DFT results

Calculations on the Cu-H pair (Cu on Mo's site and interstitial H) in Mo [Im-3m] (108-site supercell) with r2SCAN (remark: not checked against measurements; only an order of magnitude, with no vibrational entropy) yield a log₁₀ K_pair at 100 °C (dilute-limit equilibrium ratio of pair concentration to the product of isolated-solute concentrations, all per host atom) of 6.1 and a log₁₀ K_pair at 400 °C (dilute-limit equilibrium ratio of pair concentration to the product of isolated-solute concentrations, all per host atom) of 3.6.
Calculations on the Ti_Ru-O_i pair in Ru [P6₃/mmc] (supercell size: 96 sites) with RPBE on rescaled r²SCAN geometries (remark: not checked against measurements; only an order of magnitude, with no vibrational entropy) yield a log₁₀ K_pair at 100 °C (dilute-limit equilibrium ratio of pair concentration to the product of isolated-solute concentrations, all per host atom) of 13.7 and a log₁₀ K_pair at 400 °C (dilute-limit equilibrium ratio of pair concentration to the product of isolated-solute concentrations, all per host atom) of 7.9.
With r2SCAN, we obtain for the Mn_Co–F_Co pair (with F off-center) in Co [Fm3̄m] (supercell size: 108 sites) (remark: not checked against measurements; r2SCAN overstates cobalt's moment; may include binding to the vacancy beside F; only an order of magnitude, with no vibrational entropy) a log₁₀ K_pair at 100 °C (dilute-limit equilibrium ratio of pair concentration to the product of isolated-solute concentrations, all per host atom) of 3.2 and a log₁₀ K_pair at 400 °C (dilute-limit equilibrium ratio of pair concentration to the product of isolated-solute concentrations, all per host atom) of 2.1.
With RPBE on rescaled r²SCAN geometries, we obtain for the Mn-O pair (Mn on Al's site and O off-centre on a vacant Ni site) in NiAl [Pm-3m] (CsCl type structure, 108-site supercell) (remark: not checked against measurements; may include binding to the vacancy beside O; only an order of magnitude, with no vibrational entropy) a log₁₀ K_pair at 100 °C (dilute-limit equilibrium ratio of pair concentration to the product of isolated-solute concentrations, all per host atom) of 2.3 and a log₁₀ K_pair at 400 °C (dilute-limit equilibrium ratio of pair concentration to the product of isolated-solute concentrations, all per host atom) of 1.9.